Simulation summary

compound & symmetry & method & result \\
\hline
Pd12Al3Bi intermetallic & P4/mmm & r2SCAN meta-GGA & volume per atom 15.2 Å3/atom \\
ScMgAg4 & C2/m & r2SCAN meta-GGA & λ at the reflectance dip 480 nm; R_min at the reflectivity dip 45 % \\
Y3Pd12Al & P4/mmm & r2SCAN meta-GGA & unscreened Drude plasma frequency ħω_p 3.70 eV; unscreened plasma energy (minimum over polarisation directions) 3.23 eV; first (lowest) plasmon energy 9.49 eV; fraction of incident sunlight absorbed by an opaque specimen 47 %; T_vis of a 10 nm film 19 %; spectral width of the hyperbolic regime 0.00 eV \\
KZnBP2O8 & C2/c & r2SCAN meta-GGA & bulk modulus K 42 GPa \\
Ti3VGa2N2 (titanium vanadium gallium nitride) & P3m1 & r2SCAN meta-GGA & D(EF) 0.38 per eV per atom \\
Ca2PdSn6 intermetallic & Amm2 & r2SCAN meta-GGA & interband ε2 at 0.5 eV 47; interband ε2 at 0.75 eV 38; interband ε2 at 1 eV 37; interband ε2 at 1.25 eV 27; interband ε2 at 1.5 eV 23; interband ε2 at 2 eV 19 \\
Cr5Ta3N4 (chromium tantalum nitride) & P4mm & HSE06 hybrid DFT & calculated band-gap energy 0.00 eV \\
CuCoRhS4 & P4122 & r2SCAN meta-GGA & calculated band-gap energy 0.00 eV \\
C6H7N3OS & P-1 & r²SCAN+rVV10 & hole mass mh at 11° off the b-axis 1.1 m0; hole effective mass mh* at 15° from [001] 6.3 m0; mh at 9° to the (100) plane normal 11 m0 \\
CsBH4 & P4_2/nmc & r2SCAN meta-GGA & B–H nearest-neighbor distance 1.23 Å; Cs–H nearest-neighbor distance 3.12 Å \\
Fr3P (francium phosphide) & P6_3/mmc & r²SCAN+rVV10 & mean atoms-in-molecules (AIM) charge on Fr 0.60 e; mean atoms-in-molecules (AIM) charge on P -1.81 e \\
Cu2AuAl intermetallic & P4/mmm & r2SCAN meta-GGA & D(EF) 0.28 per eV per atom \\